r2SCAN + Landauer transport predicts that the asymmetric 56° grain boundary (5 -1 2)/(2 -1 -1) in FeB-type TiSi (remark: this method missed its lab check on pure metals' clean boundaries; a lower structure may exist) has a specific resistance of 6.00 fΩ m², a mean electron reflection probability (incident from the (5 -1 2) grain) of 59.1 %, a mean electron reflection probability (incident from the (2 -1 -1) grain) of 59.2 % and a Landauer conductance per area of 0.09859 ×10¹⁵ S/m².

r2SCAN gives an O atom (bonded to 1 In, 1 Ga and 1 Zn; 2.98 Å from the defect) at an O vacancy (charge +2; the missing O was bonded to 3 Ga and 1 Zn; nearest metals Ga at 2.1 Å, Zn at 2.3 Å, Ga at 2.4 Å, Ga at 2.4 Å and Ga at 3.1 Å) in low-density amorphous InGaZnO4 (5.53 g/cm³) (remark: not checked against measurements; a learned potential made the glass; without the cell's charged background, about 0.2 eV higher per unit of positive charge; with the core hole its sign may differ) an initial-state O 1s binding-energy shift (relative to its element's mean in the defect-free film) of 0.02 eV and an initial-state O 1s binding-energy shift (relative to the same atom without the defect) of 0.24 eV.

transition-state theory on r2SCAN+rVV10 predicts that dichlorobis(cyclopentadienyl)hafnium adsorbed on a full inhibitor layer of acetylacetone (enol) (bound by Hacac → C5H7O2* + ½ H2; 2.5 per nm²), less one molecule per cell, on bare (0001) face of ruthenium (1.57 nm² cell, gas at 10 Pa) (remark: not checked against measurements; with estimated vibrations) has a log10 of the equilibrium fractional coverage by the intact molecule, ignoring reactions (250 °C) of -2.4.

HSE06 ΔSCF on r2SCAN+rVV10 geometries predicts that a C atom (bonded to H, N and C; one of 2 alike) of intact adsorbed pyridine on amorphous HfO2 with 6.7 F per nm² (coverage 0.84 per nm²) (remark: not checked against measurements; one small patch, and a learned potential made the glass; the surface is metastable, as it has a lower form) has a core-level C 1s binding-energy shift (relative to C bonded to H, N and C in gaseous pyridine) of 0.31 eV.